Simulation summary

We ran r2SCAN on a neutral hydrogen-site vacancy in AsCa2H (#63) (32-atom cell, chemical potentials of the pure elements) and found that its E_form is 1.3 eV.

We ran SevenNet-0 (machine-learned potential) on a neutral N vacancy (site 5 of 6) in Zr2TiNb3N6 (P3m1) (48-atom cell, from the pure elements) and found that its E_form is 1.8 eV.

We ran vdW-DF2 on HfLi2Na2O4 (#12) and found that its electron effective mass is 0.57 mₑ.

We ran HSEsol on Al2In3N3P2(010) (#8) (film thickness 3.6 Å) and found that its valence band maximum below the vacuum level is 6.1 eV.

When β-diplatinum silicide is calculated with r2SCAN, the cell parameter a is 6.475 Å and the unit cell dimension c is 3.611 Å. Experiment gives Pt2Si (P-62m) a = 6.44, c = 3.573 Å (Fe2P type).

When NbSe4W (#6) is calculated with HISS+SOC, the calculated bandgap energy is 0.0 eV.

When AuBaO2 (#12) is calculated with LDA, the electronic DOS in a window of about ±0.4 eV centered on the Fermi energy is 1.098 states/eV per atom.

We ran r2SCAN on a phosphorus substitutional on sulfur in CuS4Se4Zr4 (#119) (1 of 8 replaced) and found that its cell parameter a is 7.488 Å, its unit cell dimension c is 10.58 Å, its average distance from the impurity site to its closest neighbour is 2.276 Å and its change in average atomic volume is 0.768 %.